DFT results

Si(001)-(2×1):H, reaction Si2H6(g) + H* → SiH3* + SiH4(g) (exchange with a surface group; the molecule's Si atom gives one of its own H atoms to the leaving group, and takes the surface's) at a surface Si atom, 2.36 nm² cell by transition-state theory on HSE06-D3(BJ)//r2SCAN+rVV10 (remark: not checked against measurements) → log10 of the rate of crossing the barrier in s⁻¹ (from the gas at 1 Torr, per free site, 400 °C) -8.1, log10 of the rate of crossing the barrier in s⁻¹ (from the gas at 1 Torr, per free site, 600 °C) -5.6, log10 of the rate of crossing the barrier in s⁻¹ (from the gas at 1 Torr, per free site, 800 °C) -4.0, log10 of the rate of crossing the barrier in s⁻¹ (from the gas at 1 Torr, per free site, 1000 °C) -2.9, log10 of the rate constant of crossing the barrier in s⁻¹ (from the adsorbed state, 400 °C) -1.2, log10 of the rate constant of crossing the barrier in s⁻¹ (from the adsorbed state, 600 °C) 2.0
low-cristobalite SiO₂(101) carrying 4.9 single silanol (≡Si–OH) sites per nm², etch step (*O)3SiF + HBr(g) → (*O)2SiBrF + *OH (HBr breaking the Si-O back bond), 1.63 nm² cell by transition-state theory on RPBE//r2SCAN+rVV10 (remark: r2SCAN+rVV10 missed its lab check on barriers) → log10 of the rate of crossing the barrier in s⁻¹ (from the gas at 1 Torr, per free site, 25 °C) -23.8, log10 of the rate of crossing the barrier in s⁻¹ (from the gas at 1 Torr, per free site, 250 °C) -12.7, log10 of the rate of crossing the barrier in s⁻¹ (from the gas at 1 Torr, per free site, 600 °C) -6.7
HfF₄(100) surface, ligand transfer F* + SiHCl(CH3)2 → Cl* + SiHF(CH3)2, which hands Cl to a top Hf atom (originally bonded to 6 F), 1.52 nm² cell by transition-state theory on r2SCAN+rVV10 (remark: this method missed its lab check on barriers) → log10 of the rate of crossing the barrier in s⁻¹ (from the gas at 1 Torr, per free site, 150 °C) 0.9, log10 of the rate of crossing the barrier in s⁻¹ (from the gas at 1 Torr, per free site, 250 °C) 0.7, log10 of the rate of crossing the barrier in s⁻¹ (from the gas at 1 Torr, per free site, 350 °C) 0.6, log10 of the rate constant of crossing the barrier in s⁻¹ (from the adsorbed state, 150 °C) 2.0, log10 of the rate constant of crossing the barrier in s⁻¹ (from the adsorbed state, 250 °C) 4.0, log10 of the rate constant of crossing the barrier in s⁻¹ (from the adsorbed state, 350 °C) 5.3
Ge(110):Cl, reaction P(SiH3)3(g) + Cl* → P(SiH3)2* + SiH3Cl(g) (exchange with a surface group; the two bonds swap partners) at a surface Ge atom, 1.36 nm² cell by transition-state theory on RPBE//r2SCAN+rVV10 (remark: not checked against measurements; includes the strain of a crowded layer) → log10 of the rate of crossing the barrier in s⁻¹ (from the gas at 1 Torr, per free site, 300 °C) -34.2, log10 of the rate of crossing the barrier in s⁻¹ (from the gas at 1 Torr, per free site, 400 °C) -29.2, log10 of the rate of crossing the barrier in s⁻¹ (from the gas at 1 Torr, per free site, 500 °C) -25.6
Si0.5Ge0.5(100), with OH on each dimer's Si and H on its Ge, on alternate sides of the row, etch step (*Ge)(*GeH)(*Si)Si(OH) + H2O(g) → (*Ge)(*GeH)Si(OH)2 + *SiH (H2O breaking the Si-Si back bond), at the Si that starts bonded to O at 1.66, Si at 2.36, Ge at 2.40 and Ge at 2.47 Å, whose 2.36 Å bond breaks, 1.22 nm² cell by transition-state theory on HSE06-D3(BJ)//r2SCAN+rVV10 with a ωB97M-V cluster correction (remark: r2SCAN+rVV10 missed its lab check on barriers; one random arrangement of the alloy) → log10 of the rate of crossing the barrier in s⁻¹ (from the gas at 1 Torr, per free site, 25 °C) -17.0, log10 of the rate of crossing the barrier in s⁻¹ (from the gas at 1 Torr, per free site, 250 °C) -9.1, log10 of the rate of crossing the barrier in s⁻¹ (from the gas at 1 Torr, per free site, 600 °C) -4.7, log10 of the rate constant of crossing the barrier in s⁻¹ (from the adsorbed state, 25 °C) -15.8, log10 of the rate constant of crossing the barrier in s⁻¹ (from the adsorbed state, 250 °C) -3.8, log10 of the rate constant of crossing the barrier in s⁻¹ (from the adsorbed state, 600 °C) 2.6
β-phase Si₃N₄ (0001) surface functionalized with NH₂ at 6.0 groups/nm² and NH at 6.0 groups/nm², etch step (*N)2(*NH)Si(CF3) + HCl(g) → (*N)2(*NH)SiCl + CHF3(g) (HCl replacing CF3), 1.50 nm² cell by transition-state theory on r2SCAN+rVV10 (remark: this method missed its lab check on barriers) → log10 of the rate of crossing the barrier in s⁻¹ (from the gas at 1 Torr, per free site, 25 °C) -28.4, log10 of the rate of crossing the barrier in s⁻¹ (from the gas at 1 Torr, per free site, 250 °C) -14.9, log10 of the rate of crossing the barrier in s⁻¹ (from the gas at 1 Torr, per free site, 600 °C) -7.5, log10 of the rate constant of crossing the barrier in s⁻¹ (from the adsorbed state, 25 °C) -22.8, log10 of the rate constant of crossing the barrier in s⁻¹ (from the adsorbed state, 250 °C) -7.9
H-passivated Si(001)-2×1, except at the reaction site, with a single subsurface As atom just below that site, reaction SiHCl3(g) → SiHCl2* + Cl* (dissociative adsorption) at the two atoms of one dimer (bare Si and bare Si), 2.36 nm² cell by transition-state theory on rev-vdW-DF2//r2SCAN+rVV10 (remark: r2SCAN+rVV10 missed its lab check on barriers) → log10 of the rate of crossing the barrier in s⁻¹ (from the gas at 1 Torr, per free site, 400 °C) 0.9, log10 of the rate of crossing the barrier in s⁻¹ (from the gas at 1 Torr, per free site, 600 °C) 1.0, log10 of the rate of crossing the barrier in s⁻¹ (from the gas at 1 Torr, per free site, 800 °C) 1.0, log10 of the rate of crossing the barrier in s⁻¹ (from the gas at 1 Torr, per free site, 1000 °C) 1.1, log10 of the rate constant of crossing the barrier in s⁻¹ (from the adsorbed state, 400 °C) 9.4, log10 of the rate constant of crossing the barrier in s⁻¹ (from the adsorbed state, 600 °C) 9.8
(100) surface of β-ZrF₄ with one ZrF₄ unit added, ligand transfer F* + SiCl2(CH3)2 → Cl* + SiFCl(CH3)2, which hands Cl to the added Zr atom (originally bonded to 6 F), 1.54 nm² cell by transition-state theory on r2SCAN+rVV10 (remark: this method missed its lab check on barriers) → log10 of the rate of crossing the barrier in s⁻¹ (from the gas at 1 Torr, per free site, 150 °C) -0.8, log10 of the rate of crossing the barrier in s⁻¹ (from the gas at 1 Torr, per free site, 250 °C) -0.7, log10 of the rate of crossing the barrier in s⁻¹ (from the gas at 1 Torr, per free site, 350 °C) -0.6, log10 of the rate constant of crossing the barrier in s⁻¹ (from the adsorbed state, 150 °C) 4.3, log10 of the rate constant of crossing the barrier in s⁻¹ (from the adsorbed state, 250 °C) 5.8, log10 of the rate constant of crossing the barrier in s⁻¹ (from the adsorbed state, 350 °C) 6.7
H-terminated Si(001)-(2×1) with one subsurface C atom directly below the reaction site, reaction PH3(g) + H* → PH2* + H2(g) (exchange with a surface group; the two bonds swap partners) at a surface Si atom, 2.36 nm² cell by transition-state theory on RPBE//r2SCAN+rVV10 (remark: not checked against measurements) → log10 of the rate of crossing the barrier in s⁻¹ (from the gas at 1 Torr, per free site, 400 °C) -14.4, log10 of the rate of crossing the barrier in s⁻¹ (from the gas at 1 Torr, per free site, 600 °C) -10.4, log10 of the rate of crossing the barrier in s⁻¹ (from the gas at 1 Torr, per free site, 800 °C) -7.8, log10 of the rate of crossing the barrier in s⁻¹ (from the gas at 1 Torr, per free site, 1000 °C) -6.0
fluorinated (010)-oriented beta-phase Ga₂O₃, fluorine areal density 11.6×10¹⁴ cm⁻², ligand transfer F* + GeCl4 → Cl* + GeFCl3, which hands Cl to a top Ga atom (originally bonded to 3 F and 2 O), 1.37 nm² cell by transition-state theory on ωB97M-V//r2SCAN+rVV10 (remark: r2SCAN+rVV10 missed its lab check on barriers; the products lie above the transition state; the surface is metastable, as it has a lower form) → log10 of the rate of crossing the barrier in s⁻¹ (from the gas at 1 Torr, per free site, 150 °C) 2.6, log10 of the rate of crossing the barrier in s⁻¹ (from the gas at 1 Torr, per free site, 250 °C) 2.2, log10 of the rate of crossing the barrier in s⁻¹ (from the gas at 1 Torr, per free site, 350 °C) 1.9, log10 of the rate constant of crossing the barrier in s⁻¹ (from the adsorbed state, 150 °C) 6.2, log10 of the rate constant of crossing the barrier in s⁻¹ (from the adsorbed state, 250 °C) 7.4, log10 of the rate constant of crossing the barrier in s⁻¹ (from the adsorbed state, 350 °C) 8.2